DFT results

Compound  System  Functional  Remark  Result
low-density amorphous InGaZnO4 (5.53 g/cm³)  Ga atom (bonded to 4 O; 3.63 Å from the defect) at interstitial H (charge -1; as H on metal; nearest metals Ga at 1.5 Å, Ga at 2.5 Å, Zn at 2.8 Å, Ga at 3.3 Å and Ga at 3.4 Å)  r2SCAN  such values missed their lab check; a learned potential made the glass; usually not the lowest form at this charge; includes a lasting rearrangement of the glass  C_Q (e²qQ/h) of ⁷¹Ga 8.0 MHz; asymmetry parameter of the nuclear quadrupole interaction 0.61
In-Ga-O in the amorphous phase (In:Ga at. ratio 1:2)  Ga atom (with a share of the trapped electrons; neighbours O at 1.87, 1.90 and 1.97 Å; nearest metal In at 2.75 Å; 1.62 Å from the defect) at an O vacancy (charge 0; the missing O was bonded to 2 In and 1 Ga; nearest metals Ga at 1.6 Å, In at 1.9 Å, In at 2.4 Å, Ga at 3.0 Å and Ga at 3.4 Å)  HSE06 on r2SCAN geometries  such values missed their lab check; a learned potential made the glass  C_Q (e²qQ/h) of ⁷¹Ga 23.3 MHz; asymmetry parameter of the nuclear quadrupole interaction 0.63
Ga-Zn-O in the amorphous phase (Ga:Zn at. ratio 1:5)  Ga atom (with a share of the trapped electrons; neighbours O at 1.93, 1.99, 2.01 and 2.08 Å; nearest metal Zn at 2.39 Å; 2.26 Å from the defect) at an O vacancy holding one H (charge -1; as H on metal; the missing O was bonded to 1 Ga and 3 Zn; nearest metals Zn at 1.4 Å, Zn at 1.9 Å, Zn at 2.0 Å, Ga at 2.3 Å and Zn at 3.3 Å)  HSE06 on r2SCAN geometries  such values missed their lab check; a learned potential made the glass; it may ionize in a larger cell; metals trap two of the electrons, and in HSE06 such forms are almost never as stable as charge +1  C_Q (e²qQ/h) of ⁷¹Ga -22.1 MHz; asymmetry parameter of the nuclear quadrupole interaction 0.59
amorphous In-Ga-Zn oxide (In:Ga:Zn = 2:1:1)  Ga atom (bonded to 4 O; 3.90 Å from the defect) at interstitial H (charge +1; as a hydroxyl; nearest metals Ga at 2.5 Å, In at 2.7 Å, In at 3.0 Å, In at 3.3 Å and Zn at 3.5 Å)  HSE06 on r2SCAN geometries  such values missed their lab check; a learned potential made the glass; the sign means little, as η is near 1  C_Q (e²qQ/h) of ⁷¹Ga -13.7 MHz
a-InGaZnO (In:Ga:Zn = 3:2:1)  Ga atom (bonded to 5 O; 3.31 Å from the defect) at interstitial H (charge -1; as H on metal; nearest metals In at 1.9 Å, In at 1.9 Å, Zn at 2.7 Å, In at 3.2 Å and In at 3.3 Å)  HSE06 on r2SCAN geometries  such values missed their lab check; a learned potential made the glass; usually not the lowest form at this charge  C_Q (e²qQ/h) of ⁷¹Ga 9.2 MHz
a-InGaZnO (In:Ga:Zn = 1:3:6)  Ga atom (bonded to 4 O; 3.27 Å from the defect) at an O vacancy (charge +2; the missing O was bonded to 1 Ga and 3 Zn; nearest metals Zn at 2.1 Å, Zn at 2.4 Å, Ga at 2.5 Å, Ga at 2.9 Å and Zn at 3.2 Å)  HSE06 on r2SCAN geometries  such values missed their lab check; a learned potential made the glass; the structure isn't a minimum in HSE06; includes a lasting rearrangement of the glass  C_Q (e²qQ/h) of ⁷¹Ga -15.9 MHz
Ga-Zn-O in the amorphous phase (Ga:Zn at. ratio 2:1)  Ga atom (bonded to 5 O; 3.25 Å from the defect) at an O vacancy holding one H (charge +1; as H on metal; the missing O was bonded to 3 Ga; nearest metals Ga at 1.9 Å, Ga at 2.4 Å, Ga at 2.6 Å, Ga at 3.0 Å and Zn at 3.3 Å)  LAK on r2SCAN geometries  such values missed their lab check; a learned potential made the glass; includes a lasting rearrangement of the glass  C_Q (e²qQ/h) of ⁷¹Ga -9.5 MHz
a-InGaZnO (In:Ga:Zn = 1:3:2)  Ga atom (with a share of the trapped electrons; neighbours O at 1.83, 1.90 and 1.99 Å; nearest metal In at 2.57 Å; 2.92 Å from the defect) at interstitial H (charge -1; as a hydroxyl; nearest metals Zn at 2.4 Å, Zn at 2.5 Å, Zn at 2.8 Å, In at 2.9 Å and Ga at 2.9 Å)  r2SCAN  such values missed their lab check; a learned potential made the glass; metals trap two of the electrons, and in HSE06 such forms are almost never as stable as charge +1; the sign means little, as η is near 1  C_Q (e²qQ/h) of ⁷¹Ga -23.3 MHz; asymmetry parameter of the nuclear quadrupole interaction 1
a-InGaZnO (In:Ga:Zn = 1:1:2)  Ga atom (bonded to 4 O at 1.82 to 1.88 Å), defect-free, melt-quenched sample 2  LAK on r2SCAN geometries  such values missed their lab check; a learned potential made the glass  C_Q (e²qQ/h) of ⁷¹Ga 15.7 MHz
a-InGaZnO (In:Ga:Zn = 4:2:3)  Ga atom (bonded to 4 O; 3.31 Å from the defect) at interstitial H (charge -1; as a hydroxyl; nearest metals In at 2.6 Å, In at 2.7 Å, In at 2.8 Å, In at 2.8 Å and Zn at 3.1 Å)  r2SCAN  such values missed their lab check; a learned potential made the glass; it may ionize in a larger cell; metals trap two of the electrons, and in HSE06 such forms are almost never as stable as charge +1; includes a lasting rearrangement of the glass  C_Q (e²qQ/h) of ⁷¹Ga -24.0 MHz; asymmetry parameter of the nuclear quadrupole interaction 0.79
Ga-Zn-O in the amorphous phase (Ga:Zn at. ratio 5:1)  Ga atom (bonded to 5 O; 2.69 Å from the defect) at interstitial H (charge -1; as H on metal; nearest metals Ga at 1.7 Å, Ga at 2.0 Å, Ga at 2.2 Å, Ga at 2.7 Å and Ga at 2.9 Å)  r2SCAN  such values missed their lab check; a learned potential made the glass; usually not the lowest form at this charge  C_Q (e²qQ/h) of ⁷¹Ga 22.6 MHz; asymmetry parameter of the nuclear quadrupole interaction 0.04
amorphous In-Ga-Zn oxide (In:Ga:Zn = 2:1:2)  Ga atom (bonded to 4 O; to 5 O without the defect; 3.05 Å from the defect) at an O vacancy (charge +2; the missing O was bonded to 2 In and 1 Zn; nearest metals In at 2.1 Å, In at 2.4 Å, Zn at 2.7 Å, Ga at 3.1 Å and Zn at 3.4 Å)  r2SCAN  such values missed their lab check; a learned potential made the glass  C_Q (e²qQ/h) of ⁷¹Ga 12.9 MHz; asymmetry parameter of the nuclear quadrupole interaction 0.88